Calculated properties

compound & case & functional & remark & mean position of the Cd p level within the conduction band, referenced to Ev [eV] & bottom of the Cd p level in the conduction band (above the valence band edge) [eV] & maximum energy of the Cd p level in the conduction band, relative to the valence band maximum [eV] & occupation of the Cd p level in the conduction band [%] & share on Cd of the Cd p level in the conduction band [%] \\
\hline
4H-SiC (P63mc) doped with cadmium to 3.0×10²¹ cm⁻³ (6.25% of the carbon sites) & periodic supercell, dopant charge state q = 0, h site next to 4 Si, undoped r2SCAN cell parameters, site point group 3m, SOC not included & LAK on r2SCAN geometries & not checked against measurements; the structure may be peculiar to so small a cell; another form is close in energy, and other methods may prefer it & 3.42 & 2.73 & 4.01 & 0.0 & 31 \\